Calculated properties

methylated amorphous SiO₂ as a model for SiOCH, with 2.8 Si–CH₃ nm⁻² and 1.4 OH nm⁻², reaction O-H* + BuCCH → O-(BuCCH·H)* (BuCCH = 1-hexyne), A = 1.45 nm², P = 10 Pa; transition-state theory on optB88-vdW//r2SCAN+rVV10 (remark: r2SCAN+rVV10 missed its lab check on sticking probabilities; one patch of a glass that a learned potential made; the slab may have a lower form); log10 of the net rate per site in s⁻¹ at 150 °C, ignoring competing reactions: -11.9; log10 of the net rate per site in s⁻¹ at 250 °C, ignoring competing reactions: -9.8; log10 of the net rate per site in s⁻¹ at 350 °C, ignoring competing reactions: -8.4; log10 of the net rate per site in s⁻¹ at 450 °C, ignoring competing reactions: -7.4
clean W(110), reaction HfCp2Cl2 → C10H9Cl2Hf* + H* (by C-H scission; HfCp2Cl2 = dichlorobis(cyclopentadienyl)hafnium) at a full inhibitor layer of butanethiol (bound by BuSH → C4H9* + S* + ½ H2; 2.7 per nm²), A = 1.48 nm², P = 10 Pa; transition-state theory on rev-vdW-DF2//r2SCAN+rVV10 (remark: not checked against measurements; assumes that the H is carried off; the inhibitors move aside, over an unknown barrier; with estimated vibrations); log10 of the net rate per site in s⁻¹ at 150 °C, ignoring competing reactions: -12.2; log10 of the net rate per site in s⁻¹ at 250 °C, ignoring competing reactions: -10.2; log10 of the net rate per site in s⁻¹ at 350 °C, ignoring competing reactions: -8.8
amorphous Si3N4 with 4.3 NH2 and 4.3 NH per nm², reaction N-H* + Ru(tmm)(CO)3 → N-Ru(CO)3(tmm·H)* (Ru(tmm)(CO)3 = tricarbonyl(trimethylenemethane)ruthenium) at a full inhibitor layer of butanoic acid (bound by nPrCOOH + NH2* → C4H7O2* + NH3; 4.3 per nm²), less one molecule per cell,, 1.16 nm² cell, gas at 10 Pa; transition-state theory on rev-vdW-DF2//r2SCAN+rVV10 (remark: not checked against measurements; its edge-sharing tetrahedra may be unusually reactive; no saddle was found; one patch of a glass that a learned potential made; the product can fall back, so it assumes a further step that takes 1 s; the products lie above the transition state; the slab has a lower form; with estimated vibrations); log10 of the net rate per site in s⁻¹ at 150 °C, ignoring competing reactions: -32.4; log10 of the net rate per site in s⁻¹ at 250 °C, ignoring competing reactions: -28.8; log10 of the net rate per site in s⁻¹ at 350 °C, ignoring competing reactions: -26.3
clean Ru(0001), reaction [C2H3O2]* + HfI4 → I* + [C2H3O2]HfI3* at a full inhibitor layer of acetic acid (bound by AcOH → C2H3O2* + ½ H2; 7.6 per nm²), A = 1.57 nm², P = 10 Pa; transition-state theory on rev-vdW-DF2//r2SCAN+rVV10 (remark: not checked against measurements; a chelated product may be lower; a product has no bond to the surface, and might desorb; with estimated vibrations); log10 of the net rate per site in s⁻¹ at 150 °C, ignoring competing reactions: -20.4; log10 of the net rate per site in s⁻¹ at 250 °C, ignoring competing reactions: -16.7; log10 of the net rate per site in s⁻¹ at 350 °C, ignoring competing reactions: -14.2
amorphous HfO₂ surface with an OH density of 6.7 nm⁻², reaction Hf(NMe2)4 → HfC8H24N4(H)* (in which the surface's O-H bond parts, with what it took from the surface in brackets; Hf(NMe2)4 = tetrakis(dimethylamido)hafnium) at a full inhibitor layer of iodoethane (bound by EtI → C2H5* + I*; 1.7 per nm²), A = 1.19 nm², P = 10 Pa; transition-state theory on ωB97M-V//r2SCAN+rVV10 (remark: not checked against measurements; crowded by its periodic images; from a constrained structure, not a true saddle; one patch of a glass that a learned potential made; other bonds change too; the product can fall back, so it assumes a further step that takes 1 s; with estimated vibrations); log10 of the net rate per site in s⁻¹ at 150 °C, ignoring competing reactions: 4.0; log10 of the net rate per site in s⁻¹ at 250 °C, ignoring competing reactions: -0.2; log10 of the net rate per site in s⁻¹ at 350 °C, ignoring competing reactions: -3.5
clean (100) surface of TiN, reaction RuO4 → RuO3* + O* at a full inhibitor layer of benzenethiol (bound by PhSH → C6H5S* + ½ H2; 2.8 per nm²), less one molecule per cell,, A = 1.78 nm², P = 10 Pa; transition-state theory on rev-vdW-DF2//r2SCAN+rVV10 (remark: not checked against measurements; from a constrained structure, not a true saddle; other bonds change too; the inhibitors move aside, over an unknown barrier; with estimated vibrations); log10 of the net rate per site in s⁻¹ at 150 °C, ignoring competing reactions: 4.3; log10 of the net rate per site in s⁻¹ at 250 °C, ignoring competing reactions: 4.3; log10 of the net rate per site in s⁻¹ at 350 °C, ignoring competing reactions: 4.2
amorphous Al₂O₃ surface with an OH density of 7.2 nm⁻², reaction [C5H7O2]* + Mo(NtBu)2(NMe2)2 → NMe2* + [C5H7O2]Mo(NtBu)2(NMe2) (Mo(NtBu)2(NMe2)2 = bis(tert-butylimido)bis(dimethylamido)molybdenum) at a full inhibitor layer of acetylacetone (enol) (bound by Hacac + OH* → C5H7O2* + H2O; 3.6 per nm²), A = 1.11 nm², P = 10 Pa; transition-state theory on ωB97M-V//r2SCAN+rVV10 (remark: not checked against measurements; a lower path may exist; crowded by its periodic images; from a constrained structure, not a true saddle; one patch of a glass that a learned potential made; the final products' energy is unknown; the slab has a lower form; with estimated vibrations); log10 of the net rate per site in s⁻¹ at 150 °C, ignoring competing reactions: -65.5; log10 of the net rate per site in s⁻¹ at 250 °C, ignoring competing reactions: -54.1; log10 of the net rate per site in s⁻¹ at 350 °C, ignoring competing reactions: -46.4